DFT results

PET-OMAD-S+D3(BJ) (machine-learned potential) run on nantokite (copper(I) chloride), uniaxially strained by +4.5% along [110] finished: energy relative to the unstrained cell = 2.338 meV/atom, uniaxial stress, positive in tension = 1.098 GPa
WC run on Sn₂SSe in #123, uniaxially strained by -0.8% along [100] finished: energy relative to the unstrained cell = 0.345 meV/atom, uniaxial stress, positive in tension = -0.487 GPa
r2SCAN run on KBiRu₂O₆ in #44, under uniaxial strain of -4.5% in the [001] direction, other dimensions fixed (remark: doubtful) finished: energy relative to the unstrained cell = 23.43 meV/atom
PBEsol run on In₃GaN₄ in #6, uniaxially strained by +0.8% along [010] finished: energy relative to the unstrained cell = 0.438 meV/atom, uniaxial stress, positive in tension = 1.306 GPa